Simulation summary

Compound  Space group  Functional  Result
MgAu$_2$  Cmcm  r2SCAN  net magnetic moment 0.0 μB per atom
K$_6$AuTlSe$_3$  P6$_3$mc  r²SCAN+rVV10  formation energy -0.9 eV per atom